DFT results

When Y6NiGe2 (space group P-62m) is calculated with DFT (r2SCAN), the lattice constant a is 7.855 Å, the lattice constant c is 4.230 Å, the density is 5.417 g/cm³, the mean distance to the nearest neighbour is 3.009 Å, the shortest distance from Y to its first shell of neighbours is 2.911 Å and the longest distance from Y to its first shell of neighbours is 3.486 Å.